Compound, Symmetry, Case, Method, Thermopower S with 1e+18 carriers/cm³ at 300 K [μV/K], Thermopower S with 1e+19 carriers/cm³ at 300 K [μV/K], Thermopower S with 1e+20 carriers/cm³ at 300 K [μV/K], Thermopower S with 1e+21 carriers/cm³ at 300 K [μV/K]
YNbRh2Sb2, #31, holes in the valence band, HSE06 with spin–orbit coupling, 493, 298, 122, 55